Computed values

clean Cu(111) surface, surface Cu atom (bonded to 9 Cu, and to O of the adsorbate; 0.1 Å above the adsorbate-free surface's top heavy atom) beside intact adsorbed 2,2,6,6-tetramethyl-3,5-heptanedione (enol), coverage 0.67 per nm² | PBEsol ΔSCF on r2SCAN+rVV10 geometries (remark: its lab check passed, but had no case like this) | Cu 2p3/2 core-level binding energy relative to EF (calibrated against one experimental peak) 932.45 eV | EB(Cu 2p3/2) − EB(substrate Cu 2p3/2) -0.36 eV
clean Cu₂O(111) slab, surface Cu atom (bonded to O, and to F of the adsorbate; 0.7 Å below the adsorbate-free surface's top heavy atom) beside reacted HF (split into F (on Cu) and H (on O)), coverage 0.81 per nm² | r2SCAN ΔSCF on r2SCAN+rVV10 geometries (remark: its lab check passed, but had no case like this; another termination may be more stable; the surface is metastable, as it has a lower form; includes a rearrangement of the slab; its calibration, in a metal, may not carry over; other products may be lower; less sure for a transition metal in a compound) | EB(Cu 2p3/2) (adsorbate-free surface E_vac = 0, calibrated to one experimental line) 937.36 eV